First-principles data

Task: estimate the r2SCAN meta-GGA result for an O atom (bonded to 1 In, 1 Ga and 2 Zn at 1.91 to 2.26 Å) in a-InGaZnO<sub>4</sub> (quenched sample no. 2, free of defects) (remark: such values missed their lab check; a learned potential made the glass).
Answer: quadrupole coupling C_Q of ¹⁷O -2.41 MHz and field-gradient asymmetry η 0.51

Q: What does GGA-PBEsol give for anatase TiO2 with 2 La for Ti and 1 W for Ti in 8 formula units (lowest arrangement found, stress-free, space group P1, the ideal anatase cell's axes a ≤ b, single domain at 0 K and fixed strain) (remark: the same calculation in r2SCAN+rVV10 missed its lab check; the anatase cell is probably only metastable; the anatase cell is partly reconstructed)?
A: The permittivity between fields of ±1 MV/cm (along a) is 48.4, the polarization induced by 1 MV/cm (along a, in the stiffer sense) is 3.15 μC/cm², the energy density stored at 1 MV/cm (along a, in the stiffer sense) is 1.47 J/cm³, the polarization induced by 1 MV/cm (along a, in the softer sense) is 5.24 μC/cm² and the energy density stored at 1 MV/cm (along a, in the softer sense) is 2.77 J/cm³.

Q: What does r2SCAN meta-GGA give for substitutional Y on the Ge site (Y<sub>Ge</sub>) in α-quartz germanium dioxide (space group P3<sub>1</sub>21)?
A: The distance from the Y atom to its nearest neighbour, O (charge -1) is 2.12 Å and the displacement of the Y atom from the lattice site (charge -1) is 0.27 Å.

Q: What does rev-vdW-DF2//r2SCAN+rVV10 give for GaCl3 adsorbed on a full inhibitor layer of (dimethylamino)trimethylsilane (bound by SiMe3(NMe2) + H* → SiC3H9* + C2H7N; 2.7 per nm²) on amorphous Al<sub>2</sub>O<sub>3</sub> film surface with an areal OH density of 7.2/nm² (lateral cell area: 1.11 nm²) (remark: not checked against measurements; one patch of a glass that a learned potential made; the slab has a lower form)?
A: The molecular adsorption energy (negative if bound) is -1.05 eV.

Task: estimate the ωB97M-V/C-PCM//B3LYP-D4 result for the aqueous cleavage of the Si-O bond of Si(OH)2-O in the ring Si(OH)2O(Si(OH)2O) (a cluster model of strained SiO2) by water (associative reaction in pure water with 3 more waters included explicitly) (remark: this method missed its lab check).
Answer: Gibbs energy of the reactant complex relative to the separated reactants (25 °C) -4.6 kJ/mol, Gibbs energy of the first transition state relative to the separated reactants (Si-O forms, 25 °C) 10.4 kJ/mol, Gibbs energy of the first intermediate relative to the separated reactants (adduct, 25 °C) 11.1 kJ/mol, Gibbs energy of the second intermediate relative to the separated reactants (adduct, 25 °C) 15.8 kJ/mol and Gibbs energy of the product complex relative to the separated reactants (25 °C) -85.5 kJ/mol

Task: estimate the rev-vdW-DF2 result for the reaction CNH2* → NH2* + C* on Ni/Si-terminated NiSi(010) (axes b < a < c) (remark: not checked against measurements).
Answer: reaction energy (each species adsorbed separately) -0.33 eV

Q: What does r2SCAN+rVV10 give for one Kr atom in low-k organosilicate glass (SiCOH) with a 1:3 CH3:Si ratio (Si<sub>30</sub>C<sub>10</sub>O<sub>55</sub>H<sub>30</sub> supercell) (diffusion bottleneck in a single cell, its center 1.23 Å from the closest atom of the guest-free glass, closest contact d(Kr–H) = 2.73 Å) (remark: the glass is a bond-switching model)?
A: The length of the hop over the barrier is 6.9 Å, the largest net move of an atom of the glass in the hop over the barrier is 2.5 Å, the barrier of that single hop from its shallower side (at coarser settings) is 0.16 eV and the barrier of that single hop from its deeper side (at coarser settings) is 1.04 eV.

Task: estimate the r2SCAN meta-GGA result for a Zn atom (neighbours O at 1.89, 1.94 and 1.98 Å; nearest metal Zn at 2.72 Å; 1.92 Å from the defect) with the most spin in its sphere at an O vacancy (charge +1; the missing O was bonded to 4 Zn; nearest metals Zn at 1.9 Å, Zn at 1.9 Å, Zn at 2.0 Å, Zn at 2.4 Å and Zn at 3.4 Å) in amorphous In-Zn oxide (In:Zn = 1:2) (remark: not checked against measurements; a learned potential made the glass; it may ionize in a larger cell; the isotropic part lacks core polarization; this form is never the stable one in HSE06).
Answer: isotropic ⁶⁷Zn hyperfine coupling 112 MHz, principal ⁶⁷Zn hyperfine value (smallest in size) 104 MHz, principal ⁶⁷Zn hyperfine value (middle in size) 108 MHz and principal ⁶⁷Zn hyperfine value (largest in size) 125 MHz

Task: estimate the DFT-LDA result for (Sr, Ti)-codoped w-GaN with Sr on 8.33% and Ti on 8.33% of cation sites (zero pressure, one Ga<sub>40</sub>Sr<sub>4</sub>Ti<sub>4</sub>N<sub>48</sub> SQS) (remark: not checked against measurements).
Answer: lattice constant a 3.226 Å and lattice constant c 5.194 Å

Task: estimate the PBE0-D3(BJ)/SMD//B3LYP-D4 with 12 explicit outer waters result for the half-reaction [SnCl(OH)<sub>4</sub>(H<sub>2</sub>O)]⁻(aq) + 2 H⁺(aq) + 2 e⁻ → [SnCl(OH)<sub>2</sub>]⁻(aq) + 3 H<sub>2</sub>O (remark: the method's mean absolute error on like measurements is 0.19 V).
Answer: standard reduction potential vs SHE 0.21 V

Task: estimate the scalar-relativistic Hartree-Fock result for an isolated pair of neutral Ga and Hg atoms (lowest electronic state found, relative to the separate atoms) (remark: not checked against measurements).
Answer: interaction energy (0.8 Å apart) 526.7 eV, interaction energy (0.9 Å apart) 328.5 eV, interaction energy (1 Å apart) 210.0 eV, interaction energy (1.1 Å apart) 133.5 eV, interaction energy (1.2 Å apart) 85.25 eV and interaction energy (1.3 Å apart) 55.03 eV

Task: estimate the r2SCAN+rVV10 result for C6H6 adsorbed on amorphous HfO<sub>2</sub> film surface with an areal OH density of 6.7/nm² (lateral cell area: 1.19 nm²) (remark: one patch of a glass that a learned potential made).
Answer: change in the cell's dipole moment on adsorption (positive if its positive end points outward) 0.02 e Å, zero-point correction to the adsorption energy 0.02 eV and harmonic entropy of adsorption (250 °C, 1 bar) -133 J/(mol K)